Calculated properties

Ag2CuMgCl6 (space group P1) was studied in DFT (r2SCAN), where its electron density of states mass equals 14 m_e, its effective density of conduction states at 300 K equals 1.3e+21 per cm³, its distance to the next conduction band of its spin equals 2.85 eV, its hole mass equals 9.6 m_e, its hole density of states mass equals 11 m_e and its effective density of valence states at 300 K equals 9.7e+20 per cm³.